Computed values

| Formula | Symmetry | System | Method | Remark | Result |
|---|---|---|---|---|---|
| gaseous MgCl(NiPr2) | - | name: chloro(diisopropylamido)magnesium | ωB97M-V//ωB97X-D3(BJ) | - | Mg 3s share of the extra electron's orbital in the relaxed anion 59 %; Cl 3p share of the extra electron's orbital in the relaxed anion 5 %; share of the extra electron's orbital in the relaxed anion that lies outside the free atoms' occupied shells 26 %; root-mean-square radius of the extra electron's orbital in the relaxed anion 2.4 Å |
| bare Au(111) | - | ordered monolayer of the alkyne C8H6 (R-C≡CH → RCC* + ½ H2, R = phenyl), 3.92 molecules per nm², 2 per cell | BEEF-vdW on rev-vdW-DF2 geometries | not checked against measurements; without the herringbone reconstruction | reaction energy per molecule (from the uncoated surface and the gas, negative if favourable) 0.34 eV; work function of the uncoated surface 5.39 eV |
| m-zirconium(IV) oxide | - | Sc_Zr-Ga_Zr pair, charge -1, spin 1/2, about C1 symmetry, nucleus: Zr with 7 O at 2.05 to 2.27 Å, 3.68 Å from the atom with the most spin | HSE06 hybrid DFT | this charge is never the stable one; the isotropic part is numerically unsure by about 3 MHz; the isotropic part lacks core polarization | isotropic ⁹¹Zr hyperfine coupling a 0.76 MHz |
| β-Si3N4(0001) with 6.0 NH2 and 6.0 NH per nm² | - | C atom (in a molecule with no bond to the surface; bonded to 2 C and 2 Co) of intact adsorbed dicobalt hexacarbonyl tert-butylacetylene, coverage 0.67 per nm² | PBEsol ΔSCF on r²SCAN+rVV10 geometries | its lab check passed, but had no case like this; less sure, as electrons probably drifted into a level that the hole pulls down | core-level C 1s binding energy (from the vacuum level of the adsorbate-free surface, calibrated to one measured line) 289.54 eV |
| cubic ceric oxide (CeO2) | #225 | brittle cleavage parallel to the (311) crystallographic plane, fluorite structure, cleaved between atomic layers 0.82 Å apart, both surfaces O-terminated | r2SCAN meta-GGA | - | traction (at a rigid opening of 1.05 Å) 27.3 GPa; traction (at a rigid opening of 1.4 Å) 21.0 GPa; traction (at a rigid opening of 1.9 Å) 13.2 GPa; traction (at a rigid opening of 2.6 Å) 6.30 GPa; traction (at a rigid opening of 3.6 Å) 2.08 GPa |
| alpha-quartz GeO2 | P3121 | Ti on Ge's site, in its lowest form at each charge | r2SCAN meta-GGA | not checked against measurements | lowest principal value of the elastic dipole (positive if it expands the crystal) (charge 0) 1.3 eV; middle principal value of the elastic dipole (positive if it expands the crystal) (charge 0) 2.2 eV; highest principal value of the elastic dipole (positive if it expands the crystal) (charge 0) 3.8 eV |
| a-InGaO (In:Ga = 2:1) | - | O atom (bonded to 2 In and 2 Ga; 3.33 Å from the defect) at an O vacancy holding one H (charge +1; as H on metal; the missing O was bonded to 4 In; nearest metals In at 2.1 Å, In at 2.1 Å, In at 2.4 Å, In at 2.5 Å and Ga at 3.4 Å) | r2SCAN meta-GGA | not checked against measurements; a learned potential made the glass; without the cell's charged background, about 0.2 eV higher per unit of positive charge; with the core hole its sign may differ | initial-state O 1s binding-energy shift (relative to its element's mean in the defect-free film) 0.12 eV; initial-state O 1s binding-energy shift (relative to the same atom without the defect) 0.06 eV |
| gas-phase oxidative addition WCp2 + HBr → WHCp2Br | - | - | ωB97X-D3(BJ) | - | reaction entropy at 298 K and 1 bar -162.6 J/(mol K); zero-point contribution to the reaction enthalpy 19.0 kJ/mol |